formula & symmetry & system & theory & remark & result \\
\hline
AgCuZnGeTe4 & I-4 & Pb substituting for Ag, 1 in 4 & optPBE-vdW & - & density of states within about 0.4 eV of the Fermi energy 0.329 states/eV per atom \\
RhTeBr & C2/m & isolated sheet, 2-layer & HISS+SOC & - & ionization potential 6.24 eV \\
Ga3AlN2P2 & R3m & (11-20) surface, film 8.8 angstroms in thickness & DFT (LDA) & doubtful: it includes the strain energy of another functional's geometry & surface energy 0.69 J/m^2 \\
InAsO4 & Cmcm & - & hybrid DFT (HSE06) & - & calculated largest gap near EF 3.521 eV; calculated HOMO-LUMO energy gap ΔEHL 3.521 eV \\